Simulation summary

According to r²SCAN, Nb6NiRu (space group I4/mmm) has an absorption of a small sphere in water (400 to 700 nm) of 11 μm²/μm³ and an absorption of a small sphere in water (700 to 1350 nm) of 2.7 μm²/μm³.